Computed values

| crystal | space group | system | functional | result |
|---|---|---|---|---|
| strontium tantalum oxide Sr4Ta2O9 | P-3c1 | interstitial H | r2SCAN | binding energy of one added H atom -1.94 eV; volume that one added H atom takes up 5.3 Å³; change of the cell's net moment with one H atom added 1 μB |
| scandium zirconium oxide Sc2Zr5O13 | P-1 | - | r2SCAN | volume 11 Å³ per atom |